First-principles data

Task: estimate the GGA-PBEsol result for Ruddlesden-Popper K3Zn2F7 (+2.4% biaxial strain in the (100) plane).
Answer: lowest optical phonon frequency at Γ (imaginary shown as negative) 61.85 cm^-1, ε_∞ (isotropic average) 2.277 and long-wavelength index of refraction (isotropic average) 1.509

Q: What does r²SCAN give for InAl2BSb4 in Amm2 (remark: metallic, and in good metals electrons carry most of the heat; the lattice part leaves out scattering by electrons, so may be too high)?
A: The lowest optical phonon frequency at Γ (imaginary shown as negative) is 31.42 cm^-1, the mean phonon thermal conductivity κ_ph at a temperature of 300 K is 12.90 W/(m K) and the average lattice thermal conductivity of the isotopically pure crystal at 300 K is 13.13 W/(m K).

Q: What does GGA-PBEsol give for the V-Mn compound V3Mn in Cmmm (remark: without LO-TO splitting)?
A: The highest phonon wavenumber at q = 0 (without LO–TO splitting) is 288 cm^-1.

Q: What does PBE0 give for SiC in Imm2 (+2.25% biaxial strain in the (010) plane, other dimensions held)?
A: The calculated minimum direct band gap is 3.309 eV.
As measured, unstrained SiC (3C, F-43m) has a smallest direct gap of 6.0 eV (298 K).

Task: estimate the r²SCAN result for the Sr-Pt-Au-In compound SrPtAuIn in R3m.
Answer: resistivity ρ at 300 K 16.5 micro-ohm cm

Task: estimate the r²SCAN result for the Cr-Co compound CrCo5 in Cmmm.
Answer: mean density of states in a window of roughly ±0.2 eV centred on E_F 0.891 states/eV per atom, spin polarization near E_F -1.63 % and largest atomic spin magnetic moment 2.070 μB

Q: What does HSE give for ordered Ti3Mo0.5W0.5Co2 in I4/mmm?
A: The formation energy per atom is -0.08 eV/atom.

Q: What does GGA-PBEsol give for Mg4ZnCd3In4 in P-43m?
A: The mean density of states in a window of roughly ±0.4 eV centred on E_F is 0.362 states/eV per atom, the maximum zone-centre vibrational frequency of the computational cell is 205.5 cm^-1 and the mixing energy relative to MgZnIn and MgCdIn in the F-43m structure is -1.144 meV per atom.